Crystal; Space group; Theory; Result
rhombohedral Cs2AlPu3O12; R-3m, #166; r²SCAN; "energy above hull 65 meV/atom; cohesive energy 5.31 eV/atom; density 6.73 g/cm³; formation energy with spin-orbit coupling -2.693 eV/atom"
triclinic C13H14Cl2SiZr; P-1, #2; r2SCAN+rVV10; hole mass (along b) 1.0 m_e
CrMnAs2; Pnnm; r²SCAN; volume 17.1 Å³ per atom
ScMg5; C2/m; r²SCAN; "mean Bader charge (Sc) 0.84 e; mean Bader charge (Mg) -0.17 e"
orthorhombic Mg3TiO2(BO3)2; Pmc21, #26; r2SCAN+SOC; "valence spin splitting 0.00 meV; conduction spin splitting 0.00 meV"
monoclinic C10H8F3NO3S; P21, #4; r2SCAN+rVV10 shifted to the HSE06 gap; "onset of direct absorption at 1 per μm 5.40 eV; theoretical onset above band gap 0.07 eV; onset of direct absorption at 10 per μm 5.41 eV; direct absorption at 589 nm 0.00 per μm; efficiency of an ideal solar cell 0.5 μm thick by direct absorption 0.0 %"
Ag5Zn; Cm; r²SCAN; "nearest neighbours (Ag–Zn) 2.78 Å; nearest neighbours (Ag–Ag) 2.83 Å"
LaTiTaO6; C2; r²SCAN; r2SCAN gap without the coupling 3.93 eV
MoGa; P4/nmm; r²SCAN; "shear modulus 97.0 GPa; Young's modulus 247 GPa; Poisson ratio 0.27; density 9.03 g/cm³; hydrostatic bulk modulus 182 GPa; universal anisotropy index 0.17"
Tl5I2Br3; C2/m; r2SCAN+rVV10 shifted to the HSE06 gap; "theoretical onset above band gap 0.14 eV; onset of direct absorption at 10 per μm 3.54 eV; direct absorption at 589 nm 0.00 per μm; efficiency of an ideal solar cell 0.5 μm thick by direct absorption 7.8 %"
orthorhombic YMg14Si; Amm2, #38; r²SCAN; "permittivity at 633 nm (ε1) -24; permittivity at 633 nm (ε2) 18"
orthorhombic Na2CdRhF8; Cmmm, #65; r2SCAN shifted to the HSE06 gap; "refractive index at long wavelengths 1.56; electronic permittivity 2.43; refractive index at 589 nm 1.59; birefringence at long wavelengths 0.076; birefringence at 589 nm 0.089; onset of direct absorption at 1 per μm 2.65 eV"